Computed values

formula	symmetry	functional	result
CuAl2Si2As5	C2	r2SCAN	shear modulus 48 GPa; Young's modulus 121 GPa
C1 Mn1 N2	I$\bar{4}$2d	r2SCAN	net magnetic moment 0.00 μB/atom